{"formula": "As1 In4 N2 P1", "sg": "P3m1", "case": "neutral In monovacancy (V_In) (next to 4 N), supercell size: 32 atoms", "xc": "DFT (r2SCAN)", "avg. 1NN radial relaxation around the defect (+ outward, − inward) [Å]": 0.162, "maximum atomic displacement in the host lattice [Å]": 0.432}
{"formula": "TaPt3Ni", "sg": "C2/c", "case": "(001) surface, 8.9 Å film", "xc": "DFT (PBEsol)", "surface energy σ [J/m2]": 2.25}
{"formula": "Al5 Ni1 Ru4", "sg": "P4/mmm", "xc": "DFT (r2SCAN)", "average volume per atom [Å3/atom]": 13.0}
{"formula": "Au4 Ca5 Pd1", "sg": "P4/mmm", "case": "(1 1 0) facet, film 5.0 angstroms in thickness", "xc": "PET-OMAD-S (machine-learned potential)", "surface energy σ [J/m2]": 0.58}
{"formula": "Se4 Ti3", "sg": "P63/m", "case": "N atom occupying a Se lattice site (N_Se) (6-fold site), 6.25% N-doped", "xc": "DFT (r2SCAN)", "density of states within about 0.4 eV of the Fermi energy [states/eV per atom]": 0.579}
{"formula": "TaPtSi", "sg": "P21/m", "xc": "MACE-MPA-0 (machine-learned potential)", "average volume per atom [Å3/atom]": 15.7}
{"formula": "Al2 Ge2 O7", "sg": "P21/m", "case": "In atom occupying a Ge lattice site (In_Ge) (site 1 of 2), 1 in every 8 substituted", "xc": "MACE-MPA-0 (machine-learned potential)", "substitutional energy [eV]": 1.26}
{"formula": "Fe4 P2 Sc1", "sg": "P42/mnm", "case": "Ru atom occupying a Fe lattice site (Ru_Fe), 1 in every 16 substituted", "xc": "MACE-MPA-0 (machine-learned potential)", "substitutional energy [eV]": 0.10}
{"formula": "Al3 As2 Sb1", "sg": "P63mc", "case": "(10-10) facet, film 10.7 angstroms in thickness", "xc": "DFT (LDA)", "electron affinity [eV]": 3.99}
{"formula": "ScCuZnAl", "sg": "F-43m", "xc": "DFT (LDA)", "density of states within about 0.4 eV of the Fermi energy [states/eV per atom]": 0.295}
{"formula": "Mn3Au4", "sg": "I4/mmm", "case": "Ti substituting for Mn (14-fold site), 1 in 15", "xc": "DFT (PBEsol)", "remark": "not the ground state", "unit cell dimension a [Å]": 3.318, "unit-cell edge length c [Å]": 20.02, "mean distance between the dopant and its 14 nearest neighbours [Å]": 2.937, "per-atom volume change ΔV/V0 [%]": 0.519}
{"formula": "Cd4 Hg1 S2 Te3", "sg": "Cm", "xc": "Stillinger-Weber (force field)", "average volume per atom [Å3/atom]": 30.0}
{"formula": "Cd1 Hg3 Se3 Te1", "sg": "R3m", "xc": "hybrid DFT (HSE06)", "theoretical occupied-unoccupied gap [eV]": 0.153}
{"formula": "Cu1 Fe2 Hf1 Zr1", "sg": "Cc", "xc": "r2SCAN+rVV10", "average volume per atom [Å3/atom]": 15.1}
{"formula": "Au2 Ni1", "case": "(001) thin film, roughly 13 Å in thickness, outermost Au sites occupied by Cu", "xc": "hybrid DFT (HSE06)", "magnetic moment [μ_B/atom]": 0.34}
{"formula": "Cu2 Pt1 Rh1", "sg": "R3m", "case": "(11-20) facet, film 8.0 angstroms in thickness", "xc": "SOGGA", "remark": "doubtful", "density of states within about 0.2 eV of the Fermi energy [states/eV per atom]": 1.289}